First-principles data

r2SCAN+rVV10 predicts that a regular Al-O bond near the interface of Al₂O₃ on 4H-SiC(0001) (1.3 Å into the amorphous Al2O3 from interface 1, the Si face, (0001), of 4H-SiC against Al2O3, total charge 0, reaction: among the atoms of Al-O + HF, a step that breaks O-H and forms O-H) (remark: one path at one site in one model; a more direct path may be much lower; not checked against measurements) has an apparent reaction barrier measured from the isolated neutral site and gaseous HF of -0.03 eV.